First-principles data

Calculations on one Ne atom on free-standing monolayer 1H-MoS2 with one Mo vacancy (saddle-point configuration for penetration) with r²SCAN+rVV10 yield a distance d from the membrane midplane of 1.58 Å, a lateral distance from the defect center of 0.00 Å, an AIM atomic charge q(Ne) of -0.06 e, a closest Ne···S contact distance between guest and sheet of 2.43 Å, an enlargement of the opening, measured as the mean in-plane movement of the guest's nearest neighbours away from it of 0.52 Å and a max. atomic displacement (sheet) of 0.58 Å.
Calculations on the reaction Hf-N + H2O → Hf-OH + H-N of one molecule with one Hf-N bond in a-Hf2Si2O5N2 (at one 2.01 Å bond picked for a low transition state, with the attacked Hf bonded to 3 O and 2 N, and the leaving N to 4 Hf at angles of 96°, 103° and 151° to the bond, in the product) with r²SCAN+rVV10 (remark: a learned potential made the glass; other bonds change too; the attacked bond doesn't fully break) yield a QTAIM charge of the attacked Hf center of 2.52 e, a Bader charge q(N) of the leaving atom of -1.62 e, a Bader effective charge of the O atom originating from the molecule of -1.30 e and a Bader effective charge of the H atom that undergoes transfer of 0.38 e.
Calculations on platinum (111) surface, bare before adsorption, with 1.2 × 10¹⁴ O atoms/cm² adsorbed (lateral cell area of 0.80 nm²) with r²SCAN+rVV10 (remark: r2SCAN+rVV10's magnetism here may be an artefact) yield a pre-modification mean Bader charge of surface Pt that becomes bonded to 1 added O of -0.05 e, a mean net atomic charge (Bader) after modification, surface Pt with 1 added O neighbours of 0.22 e, a ⟨d(Pt–Pt)⟩ of the intact back bonds before modification for surface Pt bonded to 1 of the added O atoms of 2.782 Å and an average backbond length to Pt after the modification for surface Pt bound to 1 of the added O (intact backbonds only) of 2.827 Å.
With HSE06 hybrid DFT, we obtain for the point defect Zr(Al) in alpha-Al2O3 in R-3c (minimum-energy configuration at every charge state) (remark: the supercell may bias an open shell's anisotropy; not checked against measurements) a CTL (0/-1) referenced to the valence band edge, cell volume changed hydrostatically by -1.5% of 7.445 eV, a CTL (0/-1) referenced to the valence band edge, cell volume changed hydrostatically by +1.5% of 7.323 eV, a Fermi level above E_V at which the stable charge state changes between 0 and -1, with -2% biaxial strain in the (001) plane of 7.452 eV, a Fermi level above E_V at which the stable charge state changes between 0 and -1, with +2% biaxial strain in the (001) plane of 7.103 eV, a (0/-1) charge transition level above the VBM at -1% strain under uniaxial stress along [100], most favorable defect orientation of 7.403 eV and a (0/-1) charge transition level above the VBM at +1% strain under uniaxial stress along [100], most favorable defect orientation of 7.338 eV.
With RPBE + Boltzmann transport, we obtain for NbPd2 intermetallic in Immm (remark: the same calculation in r2SCAN missed its lab check) an electrical resistivity due to phonon scattering at 295 K, current along a of 11.2 uOhm cm, a ρ_b(295 K), phonon-limited of 11.8 uOhm cm, a ρ_c(295 K), phonon-limited of 22.7 uOhm cm and a ρ_ph,avg at 295 K (average over directions) of 13.8 uOhm cm.
Calculations on an isolated neutral B–Ga atom pair (lowest electronic state found, relative to the separated-atom limit) with scalar-relativistic LDA (remark: not checked against measurements) yield a potential energy of interaction with the atoms 0.1 Å apart of 10842.9 eV, a potential energy of interaction with the atoms 0.125 Å apart of 7522.8 eV, a potential energy of interaction with the atoms 0.15 Å apart of 5444.0 eV, a potential energy of interaction with the atoms 0.2 Å apart of 3087.2 eV, a potential energy of interaction with the atoms 0.25 Å apart of 1903.4 eV and a potential energy of interaction with the atoms 0.3 Å apart of 1259.8 eV.
With scalar-relativistic r²SCAN, we obtain for an isolated neutral B–V atom pair (screened-to-unscreened ratio of the internuclear potential, for the lowest state found) (remark: not checked against measurements; r2SCAN's free V atom has a configuration that isn't the lowest in CCSD(T)) a ratio of the interatomic potential to the unscreened nuclear Coulomb repulsion at 0.6 Å of 0.0614, a ratio of the interatomic potential to the unscreened nuclear Coulomb repulsion at 0.7 Å of 0.0404, a ratio of the interatomic potential to the unscreened nuclear Coulomb repulsion at 0.8 Å of 0.0259, a ratio of the interatomic potential to the unscreened nuclear Coulomb repulsion at 0.9 Å of 0.0165, a ratio of the interatomic potential to the unscreened nuclear Coulomb repulsion at 1 Å of 0.0103 and a ratio of the interatomic potential to the unscreened nuclear Coulomb repulsion at 1.1 Å of 0.00628.
With ωB97X-D3(BJ), we obtain for the reactant complex (RC) for the abstraction AlH(CH3)2(g) + O(g) → Al(CH3)2(g) + OH(g) (S = 1) a ΔS with respect to the free reactants at 298 K and 1 bar of -100.4 J/(mol K), a d(Al–O) of the additional bond between the reactants of 1.75 Å, an Al–O Mayer BO (additional inter-reactant bond) of 1.08, a q_Hirshfeld (first reactant fragment) of 0.30 e and a net unpaired spin population on the atoms from the first reactant of 1.03.
With PBEsol on r²SCAN geometries, we obtain for 1/3[1-100](0001) slip in Os in P63/mmc (ε_zz = −3% (z ∥ plane normal), enthalpy at the corresponding fixed σ_zz) (remark: not checked against measurements) a γ_us (normal relaxation only) of 1686 mJ/m² and a generalised stacking fault energy at complete slip, with relaxation restricted to the normal direction of 1002 mJ/m².
Calculations on Fe diffusion by exchange with a vacancy in NiAl intermetallic in Pm-3m (Al-site substitutional–vacancy pair, vacancy also on the Al site) with r2SCAN meta-GGA (remark: this method missed its lab check) yield a diffusion activation energy at constant vacancy concentration of 2.19 eV.
Calculations on the reaction SiH3(NiPr2) → SiH2(NiPr2)* + H* (SiH3(NiPr2) = (diisopropylamino)silane) at a full inhibitor layer of (dimethylamino)trimethylsilane (bound by SiMe3(NMe2) → SiC5H14N* + ½ H2; 2.0 per nm²), less one molecule per cell, on bare W(110) (1.48 nm² cell, gas at 10 Pa) with transition-state theory on optB88-vdW//r²SCAN+rVV10 (remark: not checked against measurements; assumes that the H is carried off; with estimated vibrations) yield a log10 of the net rate per site in s⁻¹ at 150 °C, ignoring competing reactions of 4.3, a log10 of the net rate per site in s⁻¹ at 250 °C, ignoring competing reactions of 4.3 and a log10 of the net rate per site in s⁻¹ at 350 °C, ignoring competing reactions of 4.3.
With ωB97X-D3(BJ), we obtain for gaseous TiCl(OH)3 (name: chlorotrihydroxotitanium) a zero-point energy correction of 1.092 eV, a lowest harmonic vibrational wavenumber of 152 cm^-1 and a highest normal-mode frequency (harmonic) of 3936 cm^-1.